First-principles data

r2SCAN meta-GGA gives a Si dangling bond (backed by three Si, a centre of the Pb family) with N in place of the Si near the interface of structural model 3 of the Si(001)/SiO2 interface (located in Si, interface 1 at a distance of 0.9 Å) (remark: one site in one model; shallow levels aren't counted) a stable defect charge state q from VBM to CBM of Si of 0.00 e.

r2SCAN meta-GGA predicts that near-interfacial oxygen vacancy in the Si4O5N2/Si(001) system (d = 1.5 Å from interface 1 into a-Si4O5N2, local coordination 2 × Si) (remark: one site in one model; shallow levels aren't counted) has a stable defect charge state q from VBM to CBM of Si of 0.00 e.

TASK predicts that an O vacancy near the interface of HfO2/SiO2 on Si(001) (0.9 Å into the amorphous SiO2 from interface 4, the lower (001) face of Si against SiO2, at a site bonded to 2 Si) (remark: one site in one model; shallow levels aren't counted) has a stable defect charge state q from VBM to CBM of Si of 0.00 e.

HISS gives the F-decorated O vacancy close to the interface of HfO2 on Si(001) (0.3 Å into the amorphous HfO2 from interface 1, the upper (001) face of Si against HfO2) (remark: one site in one model; shallow levels aren't counted) a stable defect charge state q from VBM to CBM of Si of 1 e.

HSE06 hybrid DFT gives a Si dangling bond (backed by two N and one O) with added OH near the interface of Si2N2O on Si(001) (at a depth of 3.5 Å in amorphous Si2N2O from interface 1) (remark: one site in one model; shallow levels aren't counted; a lower structure may be missing) a stable defect charge state q from VBM to CBM of Si of 0.00 e.